SCAN+rVV10 run on ordered W0.5Mo0.5Pt2 (P4/mmm, #123), (110) face, 5.8 Å film finished: electronic density of states near the Fermi level (within about 0.2 eV) = 0.881 states/eV per atom
LDA run on MgNi2P2 (I4/mmm, #139), (100) face, 11.5 Å film finished: electronic density of states near the Fermi level (within about 0.2 eV) = 0.422 states/eV per atom
PBEsol+SOC run on Zr2FeIn (P4/mmm, #123), (110) face, 6.7 Å film finished: electronic density of states near the Fermi level (within about 0.2 eV) = 1.002 states/eV per atom, largest orbital moment magnitude on any atom = 0.015 μ_B
r2SCAN run on Hf2ZrNbN4 (I-4m2, #119) finished: electronic density of states near the Fermi level (within about 0.2 eV) = 0.372 states/eV per atom